We ran PBEsol on neutral V$_\text{N}$ (site 1 of 4) in C2 N4 Ta3 W3 (space group P3m1) (supercell of 48 atoms) and found that its DOS within ~0.4 eV of E$_F$ is 0.236 states/eV per atom.